wurtzite zinc oxide [P63mc, hexagonal], Ag substituting for Zn, charge 0, spin 1/2, about C3v symmetry, nucleus: Zn with 4 O at 1.96 to 2.00 Å, 3.26 Å from the atom with the most spin, mean of 3 alike by r2SCAN on HSE06 geometries (remark: the isotropic part lacks core polarization) => isotropic hyperfine coupling constant of ⁶⁷Zn -7.22 MHz, ⁶⁷Zn anisotropic hyperfine constant b (A∥ = a + 2b) -0.93 MHz